Calculated properties

crystal	case	theory	remark	result
amorphous gallium zinc oxide with an atomic Ga:Zn ratio of 5:1	O atom (bonded to 3 Ga; 3.50 Å from the defect) at interstitial H (charge +1; as a hydroxyl; nearest metals Ga at 2.5 Å, Ga at 2.6 Å, Ga at 3.1 Å, Ga at 3.4 Å and Ga at 3.5 Å)	HSE06 on r²SCAN geometries	such values missed their lab check; a learned potential made the glass	electric quadrupole coupling constant C_Q of the O-17 nucleus 5.13 MHz
amorphous gallium zinc oxide with an atomic Ga:Zn ratio of 2:1	O atom (bonded to 4 Ga; to 3 Ga without the defect; 3.19 Å from the defect) at an O vacancy (charge 0; the missing O was bonded to 3 Ga; nearest metals Ga at 1.6 Å, Ga at 1.7 Å, Zn at 3.4 Å, Zn at 3.4 Å and Ga at 3.5 Å)	HSE06 on r²SCAN geometries	such values missed their lab check; a learned potential made the glass; includes a lasting rearrangement of the glass	electric quadrupole coupling constant C_Q of the O-17 nucleus -1.88 MHz
amorphous indium gallium oxide with an atomic In:Ga ratio of 1:1	O atom (bonded to 2 In and 1 Ga; to 3 In and 1 Ga without the defect; 1.94 Å from the defect) at an O vacancy (charge +2; the missing O was bonded to 2 In and 1 Ga; nearest metals In at 2.1 Å, In at 2.7 Å, Ga at 3.0 Å, Ga at 3.0 Å and Ga at 3.2 Å)	HSE06 on r²SCAN geometries	such values missed their lab check; a learned potential made the glass; includes a lasting rearrangement of the glass	electric quadrupole coupling constant C_Q of the O-17 nucleus 5.22 MHz
amorphous In-Ga-Zn oxide (In:Ga:Zn = 1:3:6)	O atom (neighbours Zn at 1.88 Å (which has 3 O), Ga at 1.94 Å (4 O), Zn at 2.04 Å (4 O), Zn at 2.22 Å (4 O); 2.75 Å from the defect) at an O vacancy (charge +2; the missing O was bonded to 4 Zn; nearest metals Zn at 2.1 Å, Zn at 2.6 Å, Zn at 2.8 Å, Zn at 2.9 Å and Ga at 3.5 Å)	HSE06 on r²SCAN geometries	such values missed their lab check; a learned potential made the glass	electric quadrupole coupling constant C_Q of the O-17 nucleus 1.86 MHz; quadrupolar asymmetry parameter η$_{Q}$ 0.80
Ga$_{2}$O$_{3}$ in the amorphous phase	O atom (bonded to 3 Ga; 3.59 Å from the defect) at an O vacancy (charge 0; the missing O was bonded to 3 Ga; nearest metals Ga at 1.4 Å, Ga at 1.8 Å, Ga at 2.2 Å, Ga at 2.8 Å and Ga at 3.0 Å)	LAK on r²SCAN geometries	such values missed their lab check; a learned potential made the glass	electric quadrupole coupling constant C_Q of the O-17 nucleus 4.27 MHz
amorphous indium gallium oxide with an atomic In:Ga ratio of 2:1	O atom (bonded to 1 In and 1 Ga; to 2 In and 1 Ga without the defect; 1.51 Å from the defect) at interstitial H (charge +1; as a hydroxyl; nearest metals In at 2.3 Å, Ga at 2.4 Å, Ga at 2.7 Å, In at 3.0 Å and In at 3.2 Å)	r²SCAN	such values missed their lab check; a learned potential made the glass	electric quadrupole coupling constant C_Q of the O-17 nucleus -5.88 MHz; quadrupolar asymmetry parameter η$_{Q}$ 0.71
non-crystalline In–Ga–Zn oxide with [In]:[Ga]:[Zn] = 1:4:1	O atom (bonded to 1 In and 2 Ga at 1.83 to 2.08 Å), defect-free, quenched sample 7	LAK on r²SCAN geometries	such values missed their lab check; a learned potential made the glass	electric quadrupole coupling constant C_Q of the O-17 nucleus 4.69 MHz
amorphous indium zinc oxide with an atomic In:Zn ratio of 5:1	O atom (bonded to 3 In and 1 Zn at 1.99 to 2.37 Å) (the higher in coupling of 2 such), defect-free, quenched sample 6	LAK on r²SCAN geometries	such values missed their lab check; a learned potential made the glass; the sign means little, as η is near 1	electric quadrupole coupling constant C_Q of the O-17 nucleus 3.07 MHz
amorphous gallium zinc oxide with an atomic Ga:Zn ratio of 1:5	O atom (bonded to 2 Ga and 1 Zn; 3.37 Å from the defect) at interstitial H (charge +1; as a hydroxyl; nearest metals Zn at 2.4 Å, Zn at 2.6 Å, Zn at 3.1 Å, Ga at 3.1 Å and Zn at 3.1 Å)	LAK on r²SCAN geometries	such values missed their lab check; a learned potential made the glass	electric quadrupole coupling constant C_Q of the O-17 nucleus 5.09 MHz
non-crystalline In–Ga–Zn oxide with [In]:[Ga]:[Zn] = 2:3:1	O atom (bonded to 2 In and 1 Ga; 2.64 Å from the defect) at interstitial H (charge -1; as H on metal; nearest metals In at 2.0 Å, In at 2.0 Å, Ga at 2.6 Å, Zn at 3.2 Å and In at 3.3 Å)	r²SCAN	such values missed their lab check; a learned potential made the glass; usually not the lowest form at this charge	electric quadrupole coupling constant C_Q of the O-17 nucleus 4.62 MHz; quadrupolar asymmetry parameter η$_{Q}$ 0.55
amorphous In-Ga-Zn oxide (In:Ga:Zn = 2:1:2)	O atom (bonded to 2 In and 1 Zn; 3.13 Å from the defect) at an O vacancy (charge 0; the missing O was bonded to 2 In and 2 Ga; nearest metals In at 1.9 Å, Ga at 2.1 Å, Ga at 2.2 Å, In at 2.4 Å and Zn at 2.9 Å)	LAK on r²SCAN geometries	such values missed their lab check; a learned potential made the glass; it may ionize in a larger cell	electric quadrupole coupling constant C_Q of the O-17 nucleus -4.19 MHz
amorphous In-Ga oxide (In:Ga = 3:1)	O atom (bonded to 2 In and 1 Ga; 2.87 Å from the defect) at interstitial H (charge +1; as a hydroxyl; nearest metals In at 2.4 Å, In at 2.6 Å, Ga at 2.8 Å, In at 2.8 Å and In at 3.0 Å)	LAK on r²SCAN geometries	such values missed their lab check; a learned potential made the glass; includes a lasting rearrangement of the glass	electric quadrupole coupling constant C_Q of the O-17 nucleus -2.73 MHz